When GaY3N4 in C2/m is calculated with TPSSh, the calculated direct gap Eg,dir is 1.976 eV.
When C2H5N11O2 in P-1 (under 4.5 GPa pressure) is calculated with rVV10 (remark: doubtful), the average electron effective mass is 6.72 m_e.
When ordered Ge0.5Si3.5C in R3m is calculated with SevenNet-0 (machine-learned potential), the formation energy from the elements is 0.29 eV atom⁻¹.
We ran HSE on M-type LuTaO4 (+2% biaxial (100) strain at constant perpendicular cell length) and found that its calculated direct gap Eg,dir is 5.911 eV, its hole eff. mass (directional harmonic avg.) is 1.670 m_e, its strain energy Es is 11.08 meV per atom and its average in-plane stress (σxx + σyy)/2 (tensile > 0) is 7.189 GPa.
When AgCuHgSnTe4 in I-4 (+1.5% uniaxial strain along [100]) is calculated with SevenNet-0 (machine-learned potential), the strain energy Es is 0.391 meV per atom and the uniaxial tensile stress (negative in compression) is 0.252 GPa.
When Sr2Pt3LiSb4 in P-4m2 is calculated with PET-OMat-S (machine-learned potential), the G_VRH is 16.70 GPa, the VRH-averaged elastic modulus E is 46.46 GPa, the elastic stiffness coefficient c11 is 97.37 GPa, the elastic stiffness coefficient c12 is 48.61 GPa, the elastic stiffness coefficient c13 is 61.79 GPa and the elastic stiffness coefficient c33 is 106.7 GPa.
We ran LDA on Pb4SSe2Te in P4/mmm and found that its calculated energy gap is 0.00 eV.
When H4GeNBr3 in R3 is calculated with LDA (remark: doubtful: it relaxed to a cell whose proportions differ from the given one's by over 8%), the average electron effective mass is 0.25 m_e.
When C7F5N in Pc is calculated with HISS (remark: doubtful), the average electron effective mass is 8.20 m_e.
We ran r²SCAN on HfZr2VN4 in C2 (non-spin-polarized) and found that its lattice parameter a is 6.343 Å, its length of lattice vector b is 12.63 Å, its c-axis length is 5.495 Å, its ρ is 8.641 g/cc and its mean nearest-neighbour (NN) spacing is 2.179 Å.
When TaCrIr6 in P4/mmm is calculated with LDA, the electronic DOS in a window of about ±0.2 eV centered on the Fermi energy is 0.645 states/eV per atom, the spin polarization around the Fermi energy is 39.72 %, the G_VRH is 234.3 GPa, the VRH-averaged elastic modulus E is 580.1 GPa, the elastic stiffness coefficient c11 is 710.0 GPa and the elastic stiffness coefficient c12 is 148.4 GPa.
We ran LDA on RuZn7 in Fm-3m (+2% [001] uniaxial strain) and found that its electronic DOS in a window of about ±0.2 eV centered on the Fermi energy is 0.489 states/eV per atom.